crystal, space group, case, method, remark, result, experiment
B11 TiAg (001), -, -, DFT (r2SCAN), -, "molecular H₂O adsorption energy (DFT, r2SCAN) -0.25 eV", -
Pd3Sb2P, Cmc21, interstitial H, DFT (r2SCAN), -, interstitial hydrogen binding energy -0.86 eV; lattice volume expansion due to a single hydrogen interstitial 12.3 Å³; ΔM_tot of the cell on adding one H atom 0.00 μB, -
O5 Te1 Zn2, "C2/c, no. 15", -, DFT (r2SCAN), -, ΔEf -1.39 eV atom⁻¹, -
Al1 Cu3 Se4 (001), "I4̄2m, no. 121", -, DFT (r2SCAN), -, specific surface energy 0.53 J m-2, -
Sr3GaN3, P63/m, (10-12) surface, DFT (r2SCAN), -, specific surface energy 0.78 J m-2, -
Cu1 Hf1 Rb1 S3, "Cmcm, no. 63", -, DFT (r2SCAN), -, total magnetic moment per atom 0.00 Bohr magnetons per atom, -
tetragonal perovskite SrSnO₃, -, -, r2SCAN+rVV10, -, computed band-gap energy 2.61 eV, SrSnO3 (Pnma): band gap = 4.16 eV
Bi3 O2 S3, "Cmce, no. 64", -, r2SCAN+rVV10, -, ΔEf -0.82 eV atom⁻¹, -
Mo4 Nb5 Ta2, "C2/m, no. 12", -, DFT (r2SCAN), -, total magnetic moment per atom 0.00 Bohr magnetons per atom, -
As1 In1 Se1, "Pnma, no. 62", -, optB86b-vdW, -, atomic volume 26.7 A^3/atom, -
N16 Nb15 Ru1, "Fmm2, no. 42", -, DFT (r2SCAN), the magnetic order is undecided, total magnetic moment per atom 0.00 Bohr magnetons per atom, -
Cu2InBS4, I-4, -, DFT (r2SCAN), -, total magnetic moment per atom 0.00 Bohr magnetons per atom, -